First-principles data

compound  case  functional  remark  Arrhenius parameter Ea of molecular desorption at 250 °C [eV]  common logarithm of k_des in s⁻¹ for the molecularly adsorbed species leaving intact at 150 °C  common logarithm of k_des in s⁻¹ for the molecularly adsorbed species leaving intact at 250 °C  common logarithm of k_des in s⁻¹ for the molecularly adsorbed species leaving intact at 350 °C  common logarithm of k_des in s⁻¹ for the molecularly adsorbed species leaving intact at 450 °C
dehydrated amorphous SiO₂ with 1.4 free OH groups per nm² and strained, exposed Si atoms  SnCl4 adsorbed, lateral cell area: 1.45 nm²  transition-state theory on optB88-vdW//r2SCAN+rVV10  not checked against measurements; one patch of a glass that a learned potential made; the slab has a lower form  0.83  7.0  9.0  10.2  11.1